Calculated properties

isolated Co adatom at a close-packed step edge of Pd(100) by transition-state theory on r²SCAN+rVV10 with PBEsol's prefactor (remark: this method missed its lab check on barriers; the slab's magnetism may be an artefact; the prefactor is assumed, and may be tenfold off) => rate per path of descending the step by exchange (25 °C) 6300 s⁻¹, rate per path of descending the step by exchange (100 °C) 370000 s⁻¹, rate per path of descending the step by exchange (250 °C) 3.9e+07 s⁻¹, rate per path of descending the step by exchange (400 °C) 5.1e+08 s⁻¹
isolated Pd adatom at a close-packed step edge of Al(100) by transition-state theory on PBEsol with r²SCAN+rVV10's prefactor (remark: the same calculation in r2SCAN+rVV10 missed its lab check on barriers; the prefactor is assumed, and may be tenfold off) => rate per path of descending the step by exchange (25 °C) 1.1e+07 s⁻¹, rate per path of descending the step by exchange (100 °C) 1.4e+08 s⁻¹, rate per path of descending the step by exchange (250 °C) 2.5e+09 s⁻¹, rate per path of descending the step by exchange (400 °C) 1.2e+10 s⁻¹
single Zr adatom at a triangular-microfacet step edge (B step) on the (0001) face of Ti by transition-state theory on r²SCAN+rVV10 with PBEsol's prefactor (remark: this method missed its lab check on barriers; the prefactor is assumed, and may be tenfold off) => rate per path of descending the step by exchange (25 °C) 850 s⁻¹, rate per path of descending the step by exchange (100 °C) 57000 s⁻¹, rate per path of descending the step by exchange (250 °C) 7e+06 s⁻¹, rate per path of descending the step by exchange (400 °C) 9.9e+07 s⁻¹
a single Fe adatom at a B step (with a triangular microfacet) of Pt(111) by transition-state theory on RPBE with PBEsol's prefactor (remark: the same calculation in r2SCAN+rVV10 missed its lab check on barriers; the prefactor is assumed, and may be tenfold off) => rate per path of descending the step by exchange (25 °C) 660000 s⁻¹, rate per path of descending the step by exchange (100 °C) 1.5e+07 s⁻¹, rate per path of descending the step by exchange (250 °C) 5e+08 s⁻¹, rate per path of descending the step by exchange (400 °C) 3.6e+09 s⁻¹
a single Mg adatom at a close-packed step of Cu(100) by transition-state theory on RPBE with r²SCAN+rVV10's prefactor (remark: the same calculation in r2SCAN+rVV10 missed its lab check on barriers; the prefactor is assumed, and may be tenfold off) => rate per path of descending the step by exchange (25 °C) 18000 s⁻¹, rate per path of descending the step by exchange (100 °C) 880000 s⁻¹, rate per path of descending the step by exchange (250 °C) 7.2e+07 s⁻¹, rate per path of descending the step by exchange (400 °C) 8.3e+08 s⁻¹
single Mg adatom at a triangular-microfacet step edge (B step) on the (111) face of Ag by transition-state theory on RPBE with r²SCAN+rVV10's prefactor (remark: the same calculation in r2SCAN+rVV10 missed its lab check on barriers; the prefactor is assumed, and may be tenfold off; only a scale, as the barrier is under 3 kT) => rate per path of descending the step by exchange (25 °C) 1.6e+11 s⁻¹, rate per path of descending the step by exchange (100 °C) 2.7e+11 s⁻¹, rate per path of descending the step by exchange (250 °C) 4.8e+11 s⁻¹, rate per path of descending the step by exchange (400 °C) 6.7e+11 s⁻¹
a single Al adatom at a close-packed step of Nb(110) by transition-state theory on r²SCAN+rVV10 with PBEsol's prefactor (remark: this method missed its lab check on barriers; the program warned about an electronic state; the slab's magnetism may be an artefact; the prefactor is assumed, and may be tenfold off) => rate per path of descending the step by exchange (25 °C) 1.4e+07 s⁻¹, rate per path of descending the step by exchange (100 °C) 1.7e+08 s⁻¹, rate per path of descending the step by exchange (250 °C) 2.8e+09 s⁻¹, rate per path of descending the step by exchange (400 °C) 1.4e+10 s⁻¹
single Cr adatom at an A step (with a square microfacet) of Au(111) by transition-state theory on PBEsol with r²SCAN+rVV10's prefactor (remark: the same calculation in r2SCAN+rVV10 missed its lab check on barriers; the prefactor is assumed, and may be tenfold off) => rate per path of descending the step by exchange (25 °C) 2.6e+09 s⁻¹, rate per path of descending the step by exchange (100 °C) 8.9e+09 s⁻¹, rate per path of descending the step by exchange (250 °C) 3.6e+10 s⁻¹